r²SCAN+rVV10 run on Ge2As2Te5 (No. 164) finished: E_f = 0.0 eV per atom